## gaseous HfCp2(OMe), name: bis(cyclopentadienyl)(methoxo)hafnium
binary-encounter-Bethe (BEB) theory on Hartree-Fock orbitals with an ωB97M-V threshold results
remark: not checked against measurements; Hartree-Fock's electronic state may differ from DFT's
8 eV total electron ionisation (EI) cross-section: 0.767 Å²
10 eV total electron ionisation (EI) cross-section: 1.88 Å²
12 eV total electron ionisation (EI) cross-section: 3.72 Å²
15 eV total electron ionisation (EI) cross-section: 6.56 Å²
20 eV total electron ionisation (EI) cross-section: 12.6 Å²
30 eV total electron ionisation (EI) cross-section: 21.6 Å²

## gaseous Co(CO)(NO), name: carbonyl(nitrosyl)cobalt
binary-encounter-Bethe (BEB) theory on Hartree-Fock orbitals with an ωB97M-V threshold results
remark: not checked against measurements; its ionization threshold is unsure; Hartree-Fock's electronic state may differ from DFT's; spin-contaminated
8 eV total electron ionisation (EI) cross-section: 0.0400 Å²
10 eV total electron ionisation (EI) cross-section: 0.222 Å²
12 eV total electron ionisation (EI) cross-section: 0.547 Å²
15 eV total electron ionisation (EI) cross-section: 1.01 Å²
20 eV total electron ionisation (EI) cross-section: 2.12 Å²
30 eV total electron ionisation (EI) cross-section: 4.41 Å²

## gaseous CoCp(CO)(PH3), name: carbonyl(cyclopentadienyl)(phosphine)cobalt
binary-encounter-Bethe (BEB) theory on Hartree-Fock orbitals with an ωB97M-V threshold results
remark: not checked against measurements; its ionization threshold is unsure; Hartree-Fock's electronic state may differ from DFT's
8 eV total electron ionisation (EI) cross-section: 0.314 Å²
10 eV total electron ionisation (EI) cross-section: 0.870 Å²
12 eV total electron ionisation (EI) cross-section: 1.62 Å²
15 eV total electron ionisation (EI) cross-section: 3.07 Å²
20 eV total electron ionisation (EI) cross-section: 6.79 Å²
30 eV total electron ionisation (EI) cross-section: 13.0 Å²

## gaseous CBr2I, name: dibromoiodomethyl radical
binary-encounter-Bethe (BEB) theory on Hartree-Fock orbitals with an ωB97M-V threshold results
remark: not checked against measurements
8 eV total electron ionisation (EI) cross-section: 0.0166 Å²
10 eV total electron ionisation (EI) cross-section: 0.286 Å²
12 eV total electron ionisation (EI) cross-section: 1.05 Å²
15 eV total electron ionisation (EI) cross-section: 3.37 Å²
20 eV total electron ionisation (EI) cross-section: 7.00 Å²
30 eV total electron ionisation (EI) cross-section: 11.3 Å²

## gaseous SnH2(tBu), name: (tert-butyl)dihydridotin
binary-encounter-Bethe (BEB) theory on Hartree-Fock orbitals with an ωB97M-V threshold results
remark: not checked against measurements
8 eV total electron ionisation (EI) cross-section: 0.0869 Å²
10 eV total electron ionisation (EI) cross-section: 0.522 Å²
12 eV total electron ionisation (EI) cross-section: 1.21 Å²
15 eV total electron ionisation (EI) cross-section: 2.83 Å²
20 eV total electron ionisation (EI) cross-section: 6.44 Å²
30 eV total electron ionisation (EI) cross-section: 11.5 Å²

## gaseous InH2(NH3), name: amminedihydridoindium
binary-encounter-Bethe (BEB) theory on Hartree-Fock orbitals with an ωB97M-V threshold results
remark: not checked against measurements
8 eV total electron ionisation (EI) cross-section: 0.432 Å²
10 eV total electron ionisation (EI) cross-section: 0.975 Å²
12 eV total electron ionisation (EI) cross-section: 1.70 Å²
15 eV total electron ionisation (EI) cross-section: 2.86 Å²
20 eV total electron ionisation (EI) cross-section: 4.47 Å²
30 eV total electron ionisation (EI) cross-section: 6.59 Å²

## gaseous Rh(PH3), name: (phosphine)rhodium
binary-encounter-Bethe (BEB) theory on Hartree-Fock orbitals with an ωB97M-V threshold results
remark: not checked against measurements; Hartree-Fock's electronic state may differ from DFT's
8 eV total electron ionisation (EI) cross-section: 0.139 Å²
10 eV total electron ionisation (EI) cross-section: 0.744 Å²
12 eV total electron ionisation (EI) cross-section: 1.72 Å²
15 eV total electron ionisation (EI) cross-section: 3.29 Å²
20 eV total electron ionisation (EI) cross-section: 5.91 Å²
30 eV total electron ionisation (EI) cross-section: 9.10 Å²

## gaseous W(CO)4(PH3), name: tetracarbonyl(phosphine)tungsten
binary-encounter-Bethe (BEB) theory on Hartree-Fock orbitals with an ωB97M-V threshold results
remark: not checked against measurements; Hartree-Fock's electronic state may differ from DFT's
8 eV total electron ionisation (EI) cross-section: 0.187 Å²
10 eV total electron ionisation (EI) cross-section: 1.43 Å²
12 eV total electron ionisation (EI) cross-section: 2.62 Å²
15 eV total electron ionisation (EI) cross-section: 4.22 Å²
20 eV total electron ionisation (EI) cross-section: 7.70 Å²
30 eV total electron ionisation (EI) cross-section: 13.9 Å²

## gaseous Ti(NH2)(NMe2)2, name: amidobis(dimethylamido)titanium
binary-encounter-Bethe (BEB) theory on Hartree-Fock orbitals with an ωB97M-V threshold results
remark: not checked against measurements; Hartree-Fock's electronic state may differ from DFT's
8 eV total electron ionisation (EI) cross-section: 0.350 Å²
10 eV total electron ionisation (EI) cross-section: 0.843 Å²
12 eV total electron ionisation (EI) cross-section: 1.80 Å²
15 eV total electron ionisation (EI) cross-section: 3.69 Å²
20 eV total electron ionisation (EI) cross-section: 8.17 Å²
30 eV total electron ionisation (EI) cross-section: 14.9 Å²

## gaseous MoCpMe2, name: (cyclopentadienyl)dimethylmolybdenum
binary-encounter-Bethe (BEB) theory on Hartree-Fock orbitals with an ωB97M-V threshold results
remark: not checked against measurements; Hartree-Fock's electronic state may differ from DFT's; a ground state's spin is unsure
8 eV total electron ionisation (EI) cross-section: 0.146 Å²
10 eV total electron ionisation (EI) cross-section: 0.596 Å²
12 eV total electron ionisation (EI) cross-section: 1.81 Å²
15 eV total electron ionisation (EI) cross-section: 4.13 Å²
20 eV total electron ionisation (EI) cross-section: 8.91 Å²
30 eV total electron ionisation (EI) cross-section: 15.6 Å²

## gaseous BMeCl, name: chloro(methyl)boron
binary-encounter-Bethe (BEB) theory on Hartree-Fock orbitals with an ωB97M-V threshold results
remark: not checked against measurements
8 eV total electron ionisation (EI) cross-section: 0.0121 Å²
10 eV total electron ionisation (EI) cross-section: 0.277 Å²
12 eV total electron ionisation (EI) cross-section: 0.519 Å²
15 eV total electron ionisation (EI) cross-section: 1.15 Å²
20 eV total electron ionisation (EI) cross-section: 3.00 Å²
30 eV total electron ionisation (EI) cross-section: 5.60 Å²

## gaseous Ti(OtBu), name: (tert-butoxo)titanium
binary-encounter-Bethe (BEB) theory on Hartree-Fock orbitals with an ωB97M-V threshold results
remark: not checked against measurements; Hartree-Fock's electronic state may differ from DFT's; a ground state's spin is unsure
8 eV total electron ionisation (EI) cross-section: 0.973 Å²
10 eV total electron ionisation (EI) cross-section: 1.90 Å²
12 eV total electron ionisation (EI) cross-section: 2.63 Å²
15 eV total electron ionisation (EI) cross-section: 4.07 Å²
20 eV total electron ionisation (EI) cross-section: 7.35 Å²
30 eV total electron ionisation (EI) cross-section: 12.0 Å²

## gaseous Cu(CNMe), name: (methyl isocyanide)copper
binary-encounter-Bethe (BEB) theory on Hartree-Fock orbitals with an ωB97M-V threshold results
remark: not checked against measurements; Hartree-Fock's electronic state may differ from DFT's
8 eV total electron ionisation (EI) cross-section: 1.39 Å²
10 eV total electron ionisation (EI) cross-section: 2.16 Å²
12 eV total electron ionisation (EI) cross-section: 2.69 Å²
15 eV total electron ionisation (EI) cross-section: 3.47 Å²
20 eV total electron ionisation (EI) cross-section: 4.88 Å²
30 eV total electron ionisation (EI) cross-section: 7.13 Å²

## gaseous MoCp(CO), name: carbonyl(cyclopentadienyl)molybdenum
binary-encounter-Bethe (BEB) theory on Hartree-Fock orbitals with an ωB97M-V threshold results
remark: not checked against measurements; Hartree-Fock's electronic state may differ from DFT's; a ground state's spin is unsure
8 eV total electron ionisation (EI) cross-section: 0.432 Å²
10 eV total electron ionisation (EI) cross-section: 1.29 Å²
12 eV total electron ionisation (EI) cross-section: 2.67 Å²
15 eV total electron ionisation (EI) cross-section: 4.57 Å²
20 eV total electron ionisation (EI) cross-section: 8.31 Å²
30 eV total electron ionisation (EI) cross-section: 13.8 Å²

## gaseous Ru(EtCp)Me, name: (ethylcyclopentadienyl)(methyl)ruthenium
binary-encounter-Bethe (BEB) theory on Hartree-Fock orbitals with an ωB97M-V threshold results
remark: not checked against measurements; Hartree-Fock's electronic state may differ from DFT's
8 eV total electron ionisation (EI) cross-section: 0.252 Å²
10 eV total electron ionisation (EI) cross-section: 0.869 Å²
12 eV total electron ionisation (EI) cross-section: 2.19 Å²
15 eV total electron ionisation (EI) cross-section: 4.69 Å²
20 eV total electron ionisation (EI) cross-section: 9.96 Å²
30 eV total electron ionisation (EI) cross-section: 17.6 Å²

## gaseous HfI2, name: hafnium diiodide
binary-encounter-Bethe (BEB) theory on Hartree-Fock orbitals with an ωB97M-V threshold results
remark: not checked against measurements; Hartree-Fock's electronic state may differ from DFT's; spin-contaminated
8 eV total electron ionisation (EI) cross-section: 0.0358 Å²
10 eV total electron ionisation (EI) cross-section: 0.607 Å²
12 eV total electron ionisation (EI) cross-section: 2.31 Å²
15 eV total electron ionisation (EI) cross-section: 5.63 Å²
20 eV total electron ionisation (EI) cross-section: 9.66 Å²
30 eV total electron ionisation (EI) cross-section: 13.7 Å²

## gaseous InMe(OAc), name: (acetato)(methyl)indium
binary-encounter-Bethe (BEB) theory on Hartree-Fock orbitals with an ωB97M-V threshold results
remark: not checked against measurements
8 eV total electron ionisation (EI) cross-section: 0.0616 Å²
10 eV total electron ionisation (EI) cross-section: 0.373 Å²
12 eV total electron ionisation (EI) cross-section: 0.760 Å²
15 eV total electron ionisation (EI) cross-section: 1.70 Å²
20 eV total electron ionisation (EI) cross-section: 4.29 Å²
30 eV total electron ionisation (EI) cross-section: 8.37 Å²

## gaseous CBrI2, name: bromodiiodomethyl radical
binary-encounter-Bethe (BEB) theory on Hartree-Fock orbitals with an ωB97M-V threshold results
remark: not checked against measurements
8 eV total electron ionisation (EI) cross-section: 0.0445 Å²
10 eV total electron ionisation (EI) cross-section: 0.342 Å²
12 eV total electron ionisation (EI) cross-section: 1.55 Å²
15 eV total electron ionisation (EI) cross-section: 4.23 Å²
20 eV total electron ionisation (EI) cross-section: 8.22 Å²
30 eV total electron ionisation (EI) cross-section: 12.8 Å²

## gaseous SiEt(NMe2)3, name: tris(dimethylamino)(ethyl)silane
binary-encounter-Bethe (BEB) theory on Hartree-Fock orbitals with an ωB97M-V threshold results
remark: not checked against measurements
8 eV total electron ionisation (EI) cross-section: 0.0705 Å²
10 eV total electron ionisation (EI) cross-section: 0.583 Å²
12 eV total electron ionisation (EI) cross-section: 1.50 Å²
15 eV total electron ionisation (EI) cross-section: 3.79 Å²
20 eV total electron ionisation (EI) cross-section: 10.4 Å²
30 eV total electron ionisation (EI) cross-section: 20.6 Å²

## gaseous IrCp(CO)(PH3), name: carbonyl(cyclopentadienyl)(phosphine)iridium
binary-encounter-Bethe (BEB) theory on Hartree-Fock orbitals with an ωB97M-V threshold results
remark: not checked against measurements; Hartree-Fock's electronic state may differ from DFT's
8 eV total electron ionisation (EI) cross-section: 0.297 Å²
10 eV total electron ionisation (EI) cross-section: 0.980 Å²
12 eV total electron ionisation (EI) cross-section: 2.31 Å²
15 eV total electron ionisation (EI) cross-section: 4.50 Å²
20 eV total electron ionisation (EI) cross-section: 9.26 Å²
30 eV total electron ionisation (EI) cross-section: 16.5 Å²

## gaseous BaH2, name: barium dihydride
binary-encounter-Bethe (BEB) theory on Hartree-Fock orbitals with an ωB97M-V threshold results
remark: not checked against measurements; too low, as an outer core shell is left out
8 eV total electron ionisation (EI) cross-section: 0.232 Å²
10 eV total electron ionisation (EI) cross-section: 2.00 Å²
12 eV total electron ionisation (EI) cross-section: 3.52 Å²
15 eV total electron ionisation (EI) cross-section: 5.16 Å²
20 eV total electron ionisation (EI) cross-section: 6.71 Å²
30 eV total electron ionisation (EI) cross-section: 7.74 Å²

## gaseous ZrF, name: zirconium monofluoride
binary-encounter-Bethe (BEB) theory on Hartree-Fock orbitals with an ωB97M-V threshold results
remark: not checked against measurements; Hartree-Fock's electronic state may differ from DFT's; a ground state's spin is unsure
8 eV total electron ionisation (EI) cross-section: 0.590 Å²
10 eV total electron ionisation (EI) cross-section: 1.64 Å²
12 eV total electron ionisation (EI) cross-section: 2.58 Å²
15 eV total electron ionisation (EI) cross-section: 3.59 Å²
20 eV total electron ionisation (EI) cross-section: 4.71 Å²
30 eV total electron ionisation (EI) cross-section: 5.92 Å²

## gaseous Mn(EtCp)2, name: bis(ethylcyclopentadienyl)manganese
binary-encounter-Bethe (BEB) theory on Hartree-Fock orbitals with an ωB97M-V threshold results
remark: not checked against measurements; its ionization threshold is unsure; Hartree-Fock's electronic state may differ from DFT's; a ground state's spin is unsure
8 eV total electron ionisation (EI) cross-section: 0.672 Å²
10 eV total electron ionisation (EI) cross-section: 1.80 Å²
12 eV total electron ionisation (EI) cross-section: 3.34 Å²
15 eV total electron ionisation (EI) cross-section: 6.26 Å²
20 eV total electron ionisation (EI) cross-section: 13.3 Å²
30 eV total electron ionisation (EI) cross-section: 24.2 Å²

## gaseous ZnMe(NC4H8), name: methyl(pyrrolidino)zinc
binary-encounter-Bethe (BEB) theory on Hartree-Fock orbitals with an ωB97M-V threshold results
remark: not checked against measurements
8 eV total electron ionisation (EI) cross-section: 0.113 Å²
10 eV total electron ionisation (EI) cross-section: 0.547 Å²
12 eV total electron ionisation (EI) cross-section: 1.08 Å²
15 eV total electron ionisation (EI) cross-section: 2.81 Å²
20 eV total electron ionisation (EI) cross-section: 6.57 Å²
30 eV total electron ionisation (EI) cross-section: 12.1 Å²